r2SCAN predicts that NaB<sub>12</sub>CP (Ima2, No. 46) has a V<sub>zz</sub>(Na) of 0.73 ×10²¹ V/m², an asymmetry parameter of the electric field gradient at Na of 0.68, a magnitude of e²qQ/h at the Na site of 1.83 MHz, a highest zero-field quadrupole resonance frequency of the Na nuclei of 0.984 MHz, a V<sub>zz</sub>(C) of 2.46 ×10²¹ V/m² and an asymmetry parameter of the electric field gradient at C of 0.02. r2SCAN predicts that Pd<sub>9</sub>PtSb<sub>2</sub> (P4/mmm, No. 123) has a V<sub>zz</sub>(Sb) of -3.55 ×10²¹ V/m², an asymmetry parameter of the electric field gradient at Sb of 0.00, a magnitude of e²qQ/h at the Sb site of 46.6 MHz and a highest zero-field quadrupole resonance frequency of the Sb nuclei of 14.0 MHz. r2SCAN predicts that Y<sub>12</sub>Ni<sub>6</sub>Ga (Im-3, No. 204) has a V<sub>zz</sub>(Ga) of 0.00 ×10²¹ V/m². r2SCAN gives Gd<sub>4</sub>BC<sub>2</sub>Br<sub>3</sub> (P2<sub>1</sub>/m, No. 11) a V<sub>zz</sub>(B) of -1.26 ×10²¹ V/m², an asymmetry parameter of the electric field gradient at B of 0.48, a magnitude of e²qQ/h at the B site of 1.23 MHz and a highest zero-field quadrupole resonance frequency of the B nuclei of 0.639 MHz. r2SCAN+rVV10 gives Tl<sub>2</sub>InUS<sub>4</sub> (P2/m, No. 10) a V<sub>zz</sub>(In) of 5.27 ×10²¹ V/m², an asymmetry parameter of the electric field gradient at In of 0.53, a magnitude of e²qQ/h at the In site of 98.3 MHz and a highest zero-field quadrupole resonance frequency of the In nuclei of 16.0 MHz. r2SCAN+rVV10 gives La4P3F (Cmmm) a V<sub>zz</sub>(F) of 0.57 ×10²¹ V/m² and an asymmetry parameter of the electric field gradient at F of 0.17. r2SCAN+rVV10 predicts that C<sub>13</sub>H<sub>11</sub>FeNO (P-1, No. 2) has a V<sub>zz</sub>(O) of -17.6 ×10²¹ V/m², an asymmetry parameter of the electric field gradient at O of 0.18, a magnitude of e²qQ/h at the O site of 10.9 MHz and a highest zero-field quadrupole resonance frequency of the O nuclei of 3.24 MHz. r2SCAN predicts that LaRh<sub>2</sub>Al<sub>3</sub> (P6/mmm, No. 191) has a V<sub>zz</sub>(La) of 21.7 ×10²¹ V/m², an asymmetry parameter of the electric field gradient at La of 0.00, a magnitude of e²qQ/h at the La site of 108 MHz, a highest zero-field quadrupole resonance frequency of the La nuclei of 23.2 MHz, a V<sub>zz</sub>(Rh) of 3.71 ×10²¹ V/m² and an asymmetry parameter of the electric field gradient at Rh of 0.00. r2SCAN gives Sc<sub>2</sub>Mg<sub>3</sub>Ni<sub>2</sub> (Cmmm, No. 65) a V<sub>zz</sub>(Sc) of 2.00 ×10²¹ V/m², an asymmetry parameter of the electric field gradient at Sc of 0.68, a magnitude of e²qQ/h at the Sc site of 10.6 MHz, a highest zero-field quadrupole resonance frequency of the Sc nuclei of 2.17 MHz, a V<sub>zz</sub>(Ni) of 6.35 ×10²¹ V/m² and an asymmetry parameter of the electric field gradient at Ni of 0.87. r2SCAN gives La<sub>2</sub>MnCo<sub>2</sub> (Immm, No. 71) a V<sub>zz</sub>(La) of 6.61 ×10²¹ V/m², an asymmetry parameter of the electric field gradient at La of 0.43, a magnitude of e²qQ/h at the La site of 32.9 MHz, a highest zero-field quadrupole resonance frequency of the La nuclei of 6.92 MHz, a V<sub>zz</sub>(Mn) of 7.72 ×10²¹ V/m² and an asymmetry parameter of the electric field gradient at Mn of 0.26. r2SCAN predicts that Ta3FeRu2 (Cmmm) has a V<sub>zz</sub>(Fe) of -3.57 ×10²¹ V/m², an asymmetry parameter of the electric field gradient at Fe of 0.10, a V<sub>zz</sub>(Ru) of 1.90 ×10²¹ V/m², an asymmetry parameter of the electric field gradient at Ru of 0.45, a magnitude of e²qQ/h at the Ru site of 21.2 MHz and a highest zero-field quadrupole resonance frequency of the Ru nuclei of 6.13 MHz. r2SCAN gives Pb<sub>2</sub>TeO<sub>5</sub> (C2/c, No. 15) a V<sub>zz</sub>(Pb) of 13.5 ×10²¹ V/m², an asymmetry parameter of the electric field gradient at Pb of 0.13, a V<sub>zz</sub>(Te) of 20.0 ×10²¹ V/m² and an asymmetry parameter of the electric field gradient at Te of 0.14. r2SCAN predicts that Sc<sub>5</sub>MgRh<sub>4</sub> (P4/mmm, No. 123) has a V<sub>zz</sub>(Mg) of 0.57 ×10²¹ V/m², an asymmetry parameter of the electric field gradient at Mg of 0.00, a magnitude of e²qQ/h at the Mg site of 2.74 MHz and a highest zero-field quadrupole resonance frequency of the Mg nuclei of 0.822 MHz. r2SCAN gives ScZr<sub>2</sub>Rh<sub>2</sub> (Cmcm, No. 63) a V<sub>zz</sub>(Sc) of -0.76 ×10²¹ V/m², an asymmetry parameter of the electric field gradient at Sc of 0.44, a magnitude of e²qQ/h at the Sc site of 4.05 MHz and a highest zero-field quadrupole resonance frequency of the Sc nuclei of 0.850 MHz. r2SCAN predicts that Li<sub>2</sub>Sr<sub>3</sub> (P4<sub>2</sub>/mnm, No. 136) has a V<sub>zz</sub>(Li) of 0.01 ×10²¹ V/m². r2SCAN+rVV10 predicts that C<sub>16</sub>H<sub>10</sub>AgClN<sub>2</sub>O<sub>4</sub> (Pc, No. 7) has a V<sub>zz</sub>(Ag) of -17.6 ×10²¹ V/m², an asymmetry parameter of the electric field gradient at Ag of 0.16, a V<sub>zz</sub>(Cl) of -0.51 ×10²¹ V/m², an asymmetry parameter of the electric field gradient at Cl of 0.80, a magnitude of e²qQ/h at the Cl site of 1.02 MHz and a highest zero-field quadrupole resonance frequency of the Cl nuclei of 0.560 MHz.